Simulation summary

When orthorhombic Pt3Pd3Ag3AlIn2 (Cmm2, orthorhombic) is calculated with r2SCAN meta-GGA, the formation enthalpy is -0.42 eV per atom.
When tetragonal Mg2CuGaS4 (I-42m, tetragonal) is calculated with r2SCAN meta-GGA, the cell parameter a is 5.490 angstrom, the c-axis length is 10.91 angstrom, the theoretical density is 3.132 g/cm^3 and the average nearest-neighbour interatomic distance is 2.334 angstrom.
When tetragonal AgZn2GaS4 (I-42m, tetragonal) is calculated with HSE06 hybrid DFT, the direction-averaged hole mass mh (harmonic mean) is 0.632 m_0.
When cubic RbK2P (Fm-3m, cubic) is calculated with r2SCAN meta-GGA, the lowest optical-branch frequency at the BZ center (negative for an imaginary mode) is 74.00 1/cm, the average high-frequency dielectric constant is 5.388, the direction-averaged n(0) is 2.321 and the optical birefringence (extraordinary minus ordinary) is 0.000.
We ran rev-vdW-DF2 on hexagonal Zr4AlSiN2 (P-6m2, hexagonal) (remark: doubtful: it includes the strain energy of another functional's geometry) and found that its formation enthalpy is -1.25 eV per atom.
We ran SevenNet-0 (machine-learned potential) on La2Pt2Zn (Immm) (remark: doubtful: it relaxed to a cell whose proportions differ from the given one's by over 8%) and found that its GH is 12.14 GPa, its polycrystalline Young's modulus (Hill) is 34.78 GPa, its VRH Poisson's ratio is 0.433, its polycrystalline longitudinal elastic wave velocity vl is 3.134 km/s, its aggregate shear-wave velocity VS is 1.079 km/s and its Debye temperature from elastic constants is 127.8 K.
We ran SevenNet-0 (machine-learned potential) on tetragonal Sc2TiInO (P4/mmm, tetragonal) (remark: doubtful: it relaxed to a cell whose proportions differ from the given one's by over 8%) and found that its GH is 35.15 GPa, its polycrystalline Young's modulus (Hill) is 94.11 GPa, its elastic stiffness coefficient c11 is 157.1 GPa, its elastic stiffness coefficient c12 is 55.52 GPa, its elastic stiffness coefficient c13 is 70.57 GPa and its elastic stiffness coefficient c33 is 170.2 GPa.
We ran PET-OMat-S+D3(BJ) (machine-learned potential) on trigonal TiSn3SSe7 (P3m1, trigonal) and found that its GH is 18.41 GPa, its polycrystalline Young's modulus (Hill) is 46.74 GPa, its elastic stiffness coefficient c11 is 104.0 GPa, its elastic stiffness coefficient c12 is 30.45 GPa, its elastic stiffness coefficient c13 is 17.08 GPa and its elastic stiffness coefficient c33 is 29.17 GPa.
We ran HSEsol on Rb2HfCl2I4 (C2/m) (-1% uniaxial strain along [100]) and found that its theoretical energy band gap is 3.26 eV.
When MnZn12 (Im-3) (on the lattice of MnAl12) is calculated with PBEsol+DMFT, the largest paramagnetic-state d-shell local moment at long times is 2.616 Bohr magnetons and the max. instantaneous d moment is 2.961 Bohr magnetons.
When rhombohedral In4GaPAs4 (R3m, rhombohedral) is calculated with PET-MAD-S 1.6 (machine-learned potential) (remark: without LO-TO splitting), the highest phonon wavenumber at q = 0 (without LO–TO splitting) is 341 1/cm.
We ran HSE12s on triclinic Mn3HgTe4 (P1, triclinic) (-3% [010] uniaxial strain) and found that its atomic volume is 33.3 A^3/atom.
We ran GGA-PBEsol on trigonal Sn4Si3C (P3m1, trigonal) and found that its formation enthalpy is 0.44 eV per atom.
When trigonal In2B4P3Sb3 (P3m1, trigonal) is calculated with r2SCAN meta-GGA, the formation enthalpy is 0.13 eV per atom.
When B2Cl3I3 (Pm) is calculated with HSE06+D3, the cell parameter a is 6.685 angstrom, the b-axis lattice constant is 7.432 angstrom, the c-axis length is 6.943 angstrom, the theoretical density is 2.775 g/cm^3, the average nearest-neighbour interatomic distance is 1.874 angstrom and the β angle of the conventional unit cell is 118.1 °.
When BaSrBi2S5 (Cm) (+2.4% shear strain between [100] and [010]) is calculated with r2SCAN meta-GGA (remark: without LO-TO splitting), the highest phonon wavenumber at q = 0 (without LO–TO splitting) is 277 1/cm.
We ran HSE06 hybrid DFT on rhombohedral ScInN2 (R-3m, rhombohedral) (at 15 GPa) and found that its theoretical energy band gap is 3.11 eV.
We ran HSE06 hybrid DFT on tetragonal AgGaO2 (I-42d, tetragonal) (-1.2% [110] uniaxial strain) and found that its theoretical minimum vertical band gap is 1.730 eV, its E_strained − E_unstrained is 0.506 meV per atom and its uniaxial stress σ (positive in tension) is -0.992 GPa. Experimentally, unstrained AgGaO2 (β, cristobalite structure, Pna21) has a band gap of 2.18 eV.
When cubic Laves phase TiCo2 is calculated with PBEsol+DMFT, the largest paramagnetic-state d-shell local moment at long times is 0.223 Bohr magnetons, the max. instantaneous d moment is 1.634 Bohr magnetons and the quasiparticle mass enhancement factor m*/mb is 1.397.
When AlB2-type NbB2 is calculated with PET-OMAD-S (machine-learned potential), the formation enthalpy is -0.78 eV per atom. In the lab, it shows a formation enthalpy of -246.9 kJ/mol (hexagonal).
When cubic BeCd3Se4 (P-43m, cubic) is calculated with PBEsol+D3(BJ), the formation enthalpy is -0.51 eV per atom.
When monoclinic MnZnCl2 (C2/m, monoclinic) (with the lattice vectors of MnHgCl2) is calculated with WC, the magnetic moment per atom is 0.00 μ_B/atom.
We ran r2SCAN meta-GGA on monoclinic Cd3ZnSe3Te (Pm, monoclinic) (biaxially strained by -2.4% in the (010) plane, cell otherwise fixed) and found that its E_strained − E_unstrained is 12.41 meV per atom and its average in-plane stress (tensile positive) is -3.022 GPa.
We ran HSE03 on tetragonal Al4NP2Sb (P-4m2, tetragonal) and found that its theoretical energy band gap is 0.63 eV.
We ran GGA-PBEsol on rhombohedral Cd4HgTe5 (R3m, rhombohedral) and found that its K0 is 41 GPa.
When orthorhombic LaAu2Zn2 (Fmmm, orthorhombic) is calculated with HSE06 hybrid DFT, the theoretical energy band gap is 0.00 eV.
When monoclinic Si2Te5 (C2/m, monoclinic) is calculated with HSE06 hybrid DFT (remark: doubtful: it includes the strain energy of another functional's geometry), the formation enthalpy is 0.11 eV per atom.
We ran GGA-PBEsol on trigonal Ca2Zn4S5Se (P3m1, trigonal) and found that its effective mass of electrons is 0.18 m_0.
When hexagonal CaP (P-62m, hexagonal) is calculated with r2SCAN meta-GGA, the atomic volume is 24.1 A^3/atom.
We ran r2SCAN meta-GGA on tetragonal Ti4NbCo (P4/mmm, tetragonal) (sheared by +2.25% between the [001] and [100] axes) and found that its density of states N(E) averaged over approximately EF ± 0.2 eV is 1.045 states/eV per atom, its spin polarization P close to the Fermi level is 2.10 %, its E_strained − E_unstrained is 1.421 meV per atom and its stress in shear is 1.246 GPa.
We ran HSE06 hybrid DFT on InGa2AlAs4 (Pmm2) (on the lattice of InGa2AlP4) and found that its theoretical energy band gap is 1.82 eV.
We ran MACE-MPA-0 (machine-learned potential) on trigonal MgZn2Te3 (P-3m1, trigonal) and found that its atomic volume is 24.8 A^3/atom.